DFT results

| Formula | Symmetry | Method | Density of states N(E) averaged over approximately EF ± 0.4 eV [states/eV per atom] | Spin polarization near EF [%] | Largest local magnetic moment (spin contribution) [μ_B] |
|---|---|---|---|---|---|
| S4SbV | P63/mmc, hexagonal | PBE+D3(BJ) | 0.577 | 43.23 | 1.003 |